DFT results

[BEEF-vdW] Cs2MgSi (Cmcm): shear modulus (Hill average) = 4.41 GPa, Young's modulus (Hill average) = 11.62 GPa, Poisson's ratio (Hill average) = 0.318, longitudinal speed of sound in a polycrystal = 2.349 km/s, transverse speed of sound in a polycrystal = 1.214 km/s, elastic Debye temperature = 114.5 K
[PBEsol] Li3Hg2In3Se8 (P-4): shear modulus (Hill average) = 13.17 GPa, Young's modulus (Hill average) = 35.29 GPa, elastic constant C11 = 45.63 GPa, elastic constant C12 = 30.46 GPa, elastic constant C13 = 32.57 GPa, elastic constant C33 = 49.32 GPa
[PBE0] Cs2CaZn2S4 (C2/m): shear modulus (Hill average) = 18.28 GPa, Young's modulus (Hill average) = 45.63 GPa, Poisson's ratio (Hill average) = 0.248, longitudinal speed of sound in a polycrystal = 3.757 km/s, transverse speed of sound in a polycrystal = 2.174 km/s, elastic Debye temperature = 239.6 K
[SevenNet-l3i5 (machine-learned potential)] YRu4P12 (Im-3): shear modulus (Hill average) = 51.24 GPa, Young's modulus (Hill average) = 139.3 GPa, elastic constant C11 = 238.0 GPa, elastic constant C12 = 129.2 GPa, elastic constant C44 = 49.23 GPa, Poisson's ratio (Hill average) = 0.360
[SevenNet-0 (machine-learned potential)] Mn4GeS8 (F-43m): shear modulus (Hill average) = 23.56 GPa, Young's modulus (Hill average) = 61.14 GPa, elastic constant C11 = 75.54 GPa, elastic constant C12 = 37.73 GPa, elastic constant C44 = 27.29 GPa, Poisson's ratio (Hill average) = 0.298
[SevenNet-l3i5 (machine-learned potential)] Y2Ni3B6 (Cmmm): shear modulus (Hill average) = 104.0 GPa, Young's modulus (Hill average) = 259.9 GPa, Poisson's ratio (Hill average) = 0.250, longitudinal speed of sound in a polycrystal = 7.234 km/s, transverse speed of sound in a polycrystal = 4.176 km/s, elastic Debye temperature = 628.3 K
[PBEsol] copper(III) oxide (Fdd2): shear modulus (Hill average) = 48.46 GPa, Young's modulus (Hill average) = 126.8 GPa, Poisson's ratio (Hill average) = 0.308, longitudinal speed of sound in a polycrystal = 5.409 km/s, transverse speed of sound in a polycrystal = 2.850 km/s
[PET-OMAD-S (machine-learned potential)] KCdBi (P4/nmm): shear modulus (Hill average) = 11.51 GPa, Young's modulus (Hill average) = 29.07 GPa, elastic constant C11 = 44.65 GPa, elastic constant C12 = 11.80 GPa, elastic constant C13 = 11.56 GPa, elastic constant C33 = 28.72 GPa